Calculated properties

r²SCAN gives rock salt InSe (space group Fm$\bar{3}$m, cubic) a V/N of 25 Å3/atom.
GGA-PBEsol predicts that Nb substituting for Ti in TiB (space group Pnma) (1 in 16) has a density of states N(E) averaged over approximately E$_{F}$ ± 0.4 eV of 0.510 states/eV per atom.